DFT results

BN [Fmm2], neutral O interstitial, 24-atom cell
functional: rev-vdW-DF2
greatest distance moved by any host atom: 0.242 angstrom

ordered Ca0.75Sr0.25 [No. 221], neutral interstitial carbon atom, 32-site supercell
functional: DFT (r2SCAN)
greatest distance moved by any host atom: 0.285 angstrom

AlBP2 [No. 115], neutral boron self-interstitial, 32-site supercell
functional: DFT (PBEsol)
greatest distance moved by any host atom: 0.774 angstrom

MgCd5S3Se3 [P3m1], neutral O interstitial, 36-atom cell
functional: DFT (PBE)
greatest distance moved by any host atom: 0.584 angstrom

ZnIn2Se4 [I-4], neutral Se interstitial, 35-atom cell
functional: DFT (PBEsol)
greatest distance moved by any host atom: 0.889 angstrom

ordered Na0.5Li1.5S [No. 227], neutral interstitial fluorine atom, 24-site supercell
functional: DFT (r2SCAN)
greatest distance moved by any host atom: 0.398 angstrom

niobium pentoxide [No. 55], neutral interstitial fluorine atom, 28-site supercell
functional: DFT (r2SCAN)
greatest distance moved by any host atom: 0.504 angstrom

GeFe2O4 [Fd-3m], neutral O vacancy, 28-atom cell
functional: DFT (PBEsol)
greatest distance moved by any host atom: 0.305 angstrom

BNbO4 [No. 141], neutral oxygen self-interstitial, 36-site supercell
functional: DFT (PBEsol)
greatest distance moved by any host atom: 0.843 angstrom

wurtzite MgO [P63mc], neutral O interstitial, 48-atom cell
functional: DFT (r2SCAN)
greatest distance moved by any host atom: 0.751 angstrom

BAlPSb [No. 25], neutral boron on the phosphorus site, 32-site supercell
functional: DFT (PBE)
greatest distance moved by any host atom: 0.329 angstrom

niobium, neutral niobium self-interstitial, 32-site supercell
functional: DFT (PBEsol)
greatest distance moved by any host atom: 1.152 angstrom

Ti6CN5 [No. 2], neutral carbon self-interstitial, 24-site supercell
functional: DFT (r2SCAN)
greatest distance moved by any host atom: 0.603 angstrom

FeMgO2 [No. 166], neutral oxygen self-interstitial, 28-site supercell
functional: DFT (PBE)
greatest distance moved by any host atom: 0.465 angstrom

WZrCS [No. 187], neutral interstitial oxygen atom, 32-site supercell
functional: DFT (PBEsol)
greatest distance moved by any host atom: 0.571 angstrom

AlZnIr4B4 [No. 12], neutral interstitial hydrogen atom, 30-site supercell
functional: DFT (PBEsol)
greatest distance moved by any host atom: 0.175 angstrom

CrKP2S7 [No. 5], neutral sulfur vacancy defect (site 4 of 4), 33-site supercell
functional: DFT (PBE)
greatest distance moved by any host atom: 0.421 angstrom

PbFCl-type CaFCl, neutral chlorine self-interstitial, 48-site supercell
functional: DFT (PBE)
greatest distance moved by any host atom: 0.600 angstrom

ordered Cd0.5Hg0.5S [No. 8], neutral mercury self-interstitial, 32-atom supercell at -2.4% (10-10) epitaxial strain
functional: DFT (PBEsol)
greatest distance moved by any host atom: 0.267 angstrom

rock-salt LaSb [Fm-3m], neutral H interstitial, 32-atom cell
functional: DFT (PBEsol)
greatest distance moved by any host atom: 0.162 angstrom

InMo6As [No. 200], neutral interstitial oxygen atom, 32-site supercell
functional: DFT (PBEsol)
greatest distance moved by any host atom: 0.305 angstrom

SnGe4STe4 [P1], neutral H interstitial, 30-atom cell
functional: rVV10
greatest distance moved by any host atom: 0.440 angstrom

HfZr3CN3 [R3m], neutral N interstitial, 32-atom cell
functional: DFT (r2SCAN)
greatest distance moved by any host atom: 0.159 angstrom

ordered HgSe0.25Te0.75 [No. 160], neutral mercury self-interstitial, 32-site supercell
functional: DFT (PBE)
greatest distance moved by any host atom: 0.826 angstrom

Cd6S3Se2Te [No. 8], neutral tellurium self-interstitial, 36-site supercell
functional: DFT (PBEsol)
greatest distance moved by any host atom: 1.618 angstrom

Ga2Al2N3As [P3m1], neutral Ga vacancy (next to 1 N), 32-atom cell
functional: DFT (PBE)
greatest distance moved by any host atom: 0.360 angstrom

ZnS [I-4m2], neutral Li interstitial, under -1.5% of biaxial strain in the (001) plane, 32-atom cell
functional: DFT (PBE)
greatest distance moved by any host atom: 0.100 angstrom

half-Heusler BiNiY, neutral yttrium self-interstitial, 24-site supercell
functional: DFT (PBEsol)
greatest distance moved by any host atom: 0.233 angstrom

Al6Cu [No. 12], neutral interstitial boron atom, 35-site supercell
functional: DFT (PBEsol)
greatest distance moved by any host atom: 0.212 angstrom

CuAu-ordered GaAs0.5Sb0.5, neutral gallium self-interstitial, 32-site supercell
functional: DFT (r2SCAN)
greatest distance moved by any host atom: 0.155 angstrom

MoNbSe4 [No. 187], neutral niobium self-interstitial, 24-site supercell
functional: r2SCAN+D3(BJ)
greatest distance moved by any host atom: 0.186 angstrom

α-SnS [Pnma], neutral H interstitial, 32-atom cell
functional: rVV10
greatest distance moved by any host atom: 0.412 angstrom